First-principles data

We ran DFT-HSE06 on Si-site Ge adjacent to Si-site Al in 4H-carborundum (space group P6₃mc) (4H polytype, charge 0, spin 1/2, on the hexagonal site of Si and the hexagonal site of Si, about C1 symmetry, nucleus: Ge with 4 C at 1.95 to 1.98 Å, part of the defect, 4.84 Å from the atom with the most spin) (remark: probably depends on the cell's size) and found that its ⁷³Ge NQCC (eQV_zz/h) is -15.2 MHz, its η_Q is 0.17, its atomic spin population (Voronoi partitioning) is 0.009 electrons, its integrated s spin density inside the atomic PAW sphere is -0.003 electrons, its p-orbital spin population in the atom's PAW sphere is 0.011 electrons and its d-projected spin magnetization within the atom's PAW sphere is 0.006 electrons. When Ge-site Ir in rutile germanium oxide (charge +1, spin 1, about D2h symmetry, nucleus: Ge with 6 O at 1.85 to 1.92 Å, 2.94 Å from the atom with the most spin, mean of 2 alike) is calculated with DFT-HSE06, the ⁷³Ge NQCC (eQV_zz/h) is 21.0 MHz, the η_Q is 0.79, the atomic spin population (Voronoi partitioning) is -0.003 electrons, the integrated s spin density inside the atomic PAW sphere is -0.002 electrons and the p-orbital spin population in the atom's PAW sphere is -0.002 electrons.